Q: What does HSE give for the hydrogen interstitial next to the hydrogen interstitial (H(i)–H(i)) in rock-salt MgO (charge +1, spin 1/2, about D2h symmetry, nucleus: Mg with 2 H at 1.91 Å and 4 O at 1.95 to 2.07 Å, 2.51 Å from the atom with the most spin, mean of 2 alike) (remark: this charge is never the stable one; the isotropic part lacks core polarization)?
A: The principal ²⁵Mg hyperfine value (smallest in size) is -16.7 MHz, the principal ²⁵Mg hyperfine value (middle in size) is -16.8 MHz and the principal ²⁵Mg hyperfine value (largest in size) is -22.1 MHz.

Task: estimate the HSE result for a magnesium-for-zinc substitution next to a zinc vacancy (Mg(Zn)–V(Zn)) in wurtzite ZnO in No. 186 (charge -1, spin 1/2, about Cs symmetry, nucleus: Mg with 4 O at 1.88 to 1.98 Å, part of the defect, 3.36 Å from the atom with the most spin) (remark: the isotropic part lacks core polarization).
Answer: principal ²⁵Mg hyperfine value (smallest in size) -0.11 MHz, principal ²⁵Mg hyperfine value (middle in size) 0.16 MHz and principal ²⁵Mg hyperfine value (largest in size) 0.19 MHz

Q: What does HSE give for a magnesium-for-indium substitution next to an oxygen vacancy (Mg(In)–V(O)) in bixbyite In2O3 in No. 206 (charge +2, spin 1/2, on the In site with 6 O at a mean 2.19 Å, about C1 symmetry, nucleus: Mg with 5 O at 1.99 to 2.10 Å, part of the defect, 2.03 Å from the atom with the most spin) (remark: the isotropic part lacks core polarization)?
A: The principal ²⁵Mg hyperfine value (smallest in size) is 4.96 MHz, the principal ²⁵Mg hyperfine value (middle in size) is 5.38 MHz and the principal ²⁵Mg hyperfine value (largest in size) is 5.64 MHz.